DFT (PBEsol) predicts that Cu substituting for Mg in MgZnSiO4 (Pmc21) (1 in 4) has a ΔE_sub of 4.92 eV.
DFT (PBEsol) gives a neutral Si vacancy (V_Si) (site 3 of 3) in Ca2Pt3ZnSi4 (P-4m2) (pure-element reservoirs, 40-atom supercell) a defect formation enthalpy ΔHf of 1.81 eV.
HSE06 hybrid DFT gives the (100) surface of Sr2HgAsSb (Cmc21) (9.2 Å thick) an electron affinity χ of 2.90 eV.
r2SCAN+SOC gives the (010) surface of Y2ScN3 (Immm) (4.8 Å film) a valence band maximum below the vacuum level of 3.05 eV.
HSE06 hybrid DFT predicts that Cu-site Ru (Ru_Cu) in CuPN2 (I-42d) (1 out of 8) (remark: doubtful: the moment doesn't fit the electron count, so bands are partly filled on this k-mesh) has a calculated maximum bandgap in the neighbourhood of the Fermi energy of 0.670 eV, a calculated electronic gap between occupied and empty levels of 0.000 eV, a total spin moment per cell of 1.5 μB and a maximum spin magnetic moment on a single atom of 1.107 μB.
PBEsol+SOC gives the (10-10) surface of Ru3Co (P63/mmc) (9.1 Å thick) a surface energy per unit area of 3.28 J/m².
r2SCAN+rVV10 predicts that Zr4RuOs3Fe4Sn4 (P-43m) has an enthalpy of mixing ΔH_mix from the P-43m end members ZrRuFeSn and ZrOsFeSn of -2.621 meV per atom.
r2SCANh predicts that a neutral Li interstitial in Ge2VF8 (C2/m) (33-atom cell) (remark: doubtful) has a calculated maximum bandgap in the neighbourhood of the Fermi energy of 1.325 eV.
HSE06 hybrid DFT predicts that the (11-20) surface of InAlSbAs (P3m1) (8.6 Å thick) has a surface energy per unit area of 0.49 J/m².
vdW-DF3-opt2 gives the (0001) surface of Pt4B (R-3m) (15.8 Å thick) an E_vac − EF of 5.76 eV.
PET-OMat-S (machine-learned potential) predicts that the (100) surface of strontium trisulfide (SrS3) (Aea2) (10.1 Å thick) has a surface energy per unit area of 0.25 J/m².
r2SCAN meta-GGA gives the (110) surface of ZrNbO4 (I41md) (9.6 Å thick) an electron affinity χ of 3.80 eV.
DFT (PBEsol) predicts that In2GaAlO6 (R-3) has a unit-cell parameter a of 5.258 angstrom, a unit-cell edge length c of 13.20 angstrom, a theoretical density of 6.659 g/cm3, an avg. NN distance rNN of 1.959 angstrom and an average bond length from In to its 3 closest atoms of 2.082 angstrom.
r2SCAN meta-GGA gives ZrHf2S (Cmcm) a density of states within about 0.4 eV of the Fermi energy of 0.555 states/eV per atom, an isotropic shear modulus μ (Hill approximation) of 63.22 GPa, a polycrystalline Young's modulus (Hill) of 163.3 GPa, a Poisson's ratio (Voigt–Reuss–Hill average) of 0.291, a longitudinal sound velocity vl (polycrystalline) of 4.526 km s⁻¹ and a S-wave velocity of the polycrystalline material of 2.455 km s⁻¹.
HSE12s gives Ag7AuAlGeSb (Cm) a calculated electronic band gap of 0.00 eV.
r2SCAN meta-GGA gives Pb3SrO4 (Cmmm) a B0 of 98 GPa.